Q: What does a mean-field microkinetic model on optB88-vdW//rev-vdW-DF2 (worse than guessing on published processes) give for the TaSi₂ film grown by thermal ALD from sequential TaBr₅ and SiH₃N(CH₃)₂ exposures, in that order, on Si-terminated TaSi₂(101̄2) (doses: 10 Pa for 2 s then 100 Pa for 10 s, with 5 s purges) (remark: this model missed its lab check; some by-products' volatility is assumed; saturation is unsure, as dense layers rebuild the surface; no growth of TaSi2, with solid Si3N4 favoured; that may be false, as this functional puts deposition too far uphill; not yet steady; the outcome rests on a by-product's vapour pressure, which is very unsure)?
A: The net Si growth per cycle (200 °C) is 0.21 atoms/nm² and the net Ta growth per cycle (200 °C) is 0.10 atoms/nm².

Task: estimate the a mean-field microkinetic model on rev-vdW-DF2 (worse than guessing on published processes) result for thermally activated (plasma-free) ALD of WSi₂ on tetragonal WSi₂(112) with Si termination, exposures in the order W(CH₃)₆, SiH₄, H₂ (doses: 10 Pa for 2 s then 100 Pa for 10 s then 100 Pa for 10 s, with 5 s purges) (remark: this model missed its lab check; growth from the precursor alone may be false; the model has no sink for the precursor's carbon, so any that stays limits growth; saturation is unsure, as dense layers rebuild the surface; no growth of WSi2, with solid WC favoured; that may be false, as this functional puts deposition too far uphill).
Answer: net Si growth per cycle (100 °C) 0.00 atoms/nm² and net W growth per cycle (100 °C) 0.00 atoms/nm²